Computed values

Calculations on SnSi2 in P-3m1 with PBEsol yield a volume per atom of 24.5 A^3/atom.